Computed values

- S-site-doped 2H-MoS2 (P63/mmc) with an atomic ratio P/(S + P) of 1.56% (5.8×10²⁰ cm⁻³), ordered uncharged dopants in a bulk layered crystal, r2SCAN+rVV10-optimized lattice of the undoped material, spin-orbit effects ignored: HSE06 on r2SCAN+rVV10 geometries (remark: this method missed its lab check) hole optical mass 0.809 m0, bare plasma energy 0.991 eV
- F-43m phase of GaP with Si-for-P substitution at 6.25% of the P positions (doping level 1.5×10²¹ cm⁻³), periodically repeated neutral dopants, lattice constants fixed at the undoped r2SCAN values, no SOC: TASK on r2SCAN geometries (remark: the same calculation in HSE06 missed its lab check; the mass is rough, as the band is strongly mixed) hole optical mass 0.451 m0, bare plasma energy 2.17 eV